Computed values

α-cristobalite SiO2(101) with 4.9 single silanols per nm², reaction O-H* + InEt3 → O-InEt2* + C2H6 (first ligand exchange), 1.63 nm² cell
functional: RPBE//r2SCAN+rVV10
remark: r2SCAN+rVV10 missed its lab check on barriers
activation energy from the adsorbed state: 0.43 eV
E$_{TS}$ relative to the separated reactants: 0.78 eV
back-reaction barrier from the surface-bound products: 1.70 eV
overall barrier for reaction and desorption, taken as the largest uphill energy difference from any earlier to any later state: 0.78 eV

H-covered Ge(110) surface, apart from the reacting sites, reaction PCl3(g) → PCl2* + Cl* (dissociative adsorption) at two bonded surface atoms (bare Ge and bare Ge), surface supercell of 1.36 nm²
functional: RPBE//r2SCAN+rVV10
remark: r2SCAN+rVV10 missed its lab check on barriers; a lower path may exist
activation energy from the adsorbed state: 0.29 eV
transition state energy with respect to the isolated reactants: 0.67 eV
reverse activation energy: 1.64 eV
effective energy barrier (largest climb from any state to any later state on the path): 0.67 eV